At the LDA level, the (010) facet of Si (P2$_{1}$/m) (H-capped slab of thickness 9.6 Å) (remark: doubtful: it includes the strain energy of another functional's geometry) shows a surface energy relative to the bulk and H2 molecules of 0.065 J/m². At the r²SCAN level, the (110) surface of SnGe2 (Imma) (8.0 Å film, hydrogen-capped) shows a surface energy relative to the bulk and H2 molecules of 0.373 J/m². According to PBEsol, the (110) facet of SnGe$_{3}$ (Pmm2) (H-capped slab of thickness 10.6 Å) has a surface energy relative to the bulk and H2 molecules of 0.433 J/m².